First-principles data

reaction of RhCl₃ with N₂H₄ to form Rh(NH₂NH)Cl₂ and HCl in the gas phase | PBE0-D3(BJ)//ωB97X-D3(BJ) (remark: the same calculation in ωB97M-V missed its lab check on activation energies; the saddle lies below the separated products; a ground state's spin is unsure) | enthalpic barrier at 298 K from infinitely separated reactants along the singlet reaction path: -152.9 kJ/mol